DFT results

We ran r²SCAN+rVV10 shifted to the HSE06 gap on Na3Tb2ScTe6 in C2/m (remark: 4f levels left out) and found that its calculated blueshift of the absorption onset from the bandgap is 0.74 eV, its direct optical absorption onset E_onset at 10 μm⁻¹ is 2.53 eV, its α_dir(589 nm) is 0.00 per μm and its maximum theoretical PV efficiency for a 0.5-micrometer-thick absorber (direct absorption only) is 9.5 %.

We ran r²SCAN+rVV10 shifted to the HSE06 gap on Tl3PmY2S6 in C2/m (remark: 4f levels left out) and found that its calculated blueshift of the absorption onset from the bandgap is 0.97 eV, its direct optical absorption onset E_onset at 10 μm⁻¹ is 3.69 eV, its α_dir(589 nm) is 0.00 per μm and its maximum theoretical PV efficiency for a 0.5-micrometer-thick absorber (direct absorption only) is 2.1 %.

We ran r²SCAN+rVV10 shifted to the HSE06 gap on TlPuSe4 in P4/nbm and found that its calculated blueshift of the absorption onset from the bandgap is 0.18 eV, its direct optical absorption onset E_onset at 10 μm⁻¹ is 2.95 eV, its α_dir(589 nm) is 7.3 per μm and its maximum theoretical PV efficiency for a 0.5-micrometer-thick absorber (direct absorption only) is 24.6 %.

We ran r²SCAN+rVV10 shifted to the HSE06 gap on RbPuBr6 in C2/m and found that its calculated blueshift of the absorption onset from the bandgap is 0.09 eV, its direct optical absorption onset E_onset at 10 μm⁻¹ is 1.79 eV, its α_dir(589 nm) is 15 per μm and its maximum theoretical PV efficiency for a 0.5-micrometer-thick absorber (direct absorption only) is 29.4 %.

We ran r²SCAN+rVV10 shifted to the HSE06 gap on CsAgPtBr6 in P312 and found that its calculated blueshift of the absorption onset from the bandgap is 0.07 eV, its direct optical absorption onset E_onset at 10 μm⁻¹ is 2.31 eV, its α_dir(589 nm) is 0.00 per μm and its maximum theoretical PV efficiency for a 0.5-micrometer-thick absorber (direct absorption only) is 11.2 %.

We ran r²SCAN+rVV10 shifted to the HSE06 gap on ScUS4 in C2/m and found that its calculated blueshift of the absorption onset from the bandgap is 0.42 eV, its direct optical absorption onset E_onset at 10 μm⁻¹ is 2.99 eV, its α_dir(589 nm) is 0.055 per μm and its maximum theoretical PV efficiency for a 0.5-micrometer-thick absorber (direct absorption only) is 11.2 %.

We ran r²SCAN+rVV10 shifted to the HSE06 gap on Na2TbTmSe4 in P2/m (remark: 4f levels left out) and found that its calculated blueshift of the absorption onset from the bandgap is 0.95 eV, its direct optical absorption onset E_onset at 10 μm⁻¹ is 3.66 eV, its α_dir(589 nm) is 0.00 per μm and its maximum theoretical PV efficiency for a 0.5-micrometer-thick absorber (direct absorption only) is 1.3 %.

We ran r²SCAN shifted to the HSE06 gap on Rb4Cd2PbGe in Amm2 and found that its calculated blueshift of the absorption onset from the bandgap is 0.35 eV, its direct optical absorption onset E_onset at 10 μm⁻¹ is 1.60 eV, its α_dir(589 nm) is 49 per μm and its maximum theoretical PV efficiency for a 0.5-micrometer-thick absorber (direct absorption only) is 11.1 %.

When aramayoite (Ag3BiSb2S6) is calculated with r²SCAN shifted to the HSE06 gap with spin–orbit coupling, the calculated blueshift of the absorption onset from the bandgap is 0.10 eV, the direct optical absorption onset E_onset at 10 μm⁻¹ is 2.22 eV, the α_dir(589 nm) is 6.6 per μm and the maximum theoretical PV efficiency for a 0.5-micrometer-thick absorber (direct absorption only) is 26.7 %.

When LiNb3Rh4Bi4 in I-42m is calculated with r²SCAN shifted to the HSE06 gap, the calculated blueshift of the absorption onset from the bandgap is 0.58 eV, the direct optical absorption onset E_onset at 10 μm⁻¹ is 1.94 eV, the α_dir(589 nm) is 34 per μm and the maximum theoretical PV efficiency for a 0.5-micrometer-thick absorber (direct absorption only) is 16.7 %.

When PaMnH6 in R-3m is calculated with r²SCAN shifted to the HSE06 gap, the calculated blueshift of the absorption onset from the bandgap is 0.53 eV, the direct optical absorption onset E_onset at 10 μm⁻¹ is 1.94 eV, the α_dir(589 nm) is 61 per μm and the maximum theoretical PV efficiency for a 0.5-micrometer-thick absorber (direct absorption only) is 17.3 %.

We ran r²SCAN+rVV10 shifted to the HSE06 gap on FrCuPaSe3 in Cmcm and found that its calculated blueshift of the absorption onset from the bandgap is 0.05 eV, its direct optical absorption onset E_onset at 10 μm⁻¹ is 3.88 eV, its α_dir(589 nm) is 0.00 per μm and its maximum theoretical PV efficiency for a 0.5-micrometer-thick absorber (direct absorption only) is 13.5 %.

We ran r²SCAN+U+rVV10 shifted to the HSE06 gap on MoF5 in C2/c and found that its calculated blueshift of the absorption onset from the bandgap is 0.28 eV, its direct optical absorption onset E_onset at 10 μm⁻¹ is 5.02 eV, its α_dir(589 nm) is 0.83 per μm and its maximum theoretical PV efficiency for a 0.5-micrometer-thick absorber (direct absorption only) is 10.1 %.

We ran r²SCAN+U shifted to the HSE06 gap on Bi2MgVO6 in P21/c and found that its calculated blueshift of the absorption onset from the bandgap is 0.23 eV, its direct optical absorption onset E_onset at 10 μm⁻¹ is 2.96 eV, its α_dir(589 nm) is 0.00 per μm and its maximum theoretical PV efficiency for a 0.5-micrometer-thick absorber (direct absorption only) is 6.6 %.

When BiCu2GaSe4 in I-42m is calculated with r²SCAN+rVV10 shifted to the HSE06 gap, the calculated blueshift of the absorption onset from the bandgap is 0.87 eV, the direct optical absorption onset E_onset at 10 μm⁻¹ is 2.19 eV, the α_dir(589 nm) is 7.6 per μm and the maximum theoretical PV efficiency for a 0.5-micrometer-thick absorber (direct absorption only) is 11.0 %.

We ran r²SCAN+U shifted to the HSE06 gap on Li4NiPd3O8 in C2/m and found that its calculated blueshift of the absorption onset from the bandgap is 0.57 eV, its direct optical absorption onset E_onset at 10 μm⁻¹ is 2.62 eV, its α_dir(589 nm) is 1.4 per μm and its maximum theoretical PV efficiency for a 0.5-micrometer-thick absorber (direct absorption only) is 14.1 %.